Crystal	Case	Method	Remark	Initial-state part of the O 1s shift (relative to O bonded to C in gaseous CoCp(CO)2) [eV]
clean monoclinic ZrO2(-111) surface	O atom (bonded to C, and to Zr of the surface; O-C 1.29 Å, O-surface Zr 2.16 Å) of intact adsorbed CoCp(CO)2, adsorbed at a surface density of 0.75 × 10¹⁴ per cm²	r²SCAN ΔSCF on r²SCAN+rVV10 geometries	not checked against measurements	-1.51